Calculated properties

Within HSE, SrPbGe2O6 (Fm-3m) (uniaxial [111] strain of +0.75%) is found to have a volume of 11.2 Å³ per atom.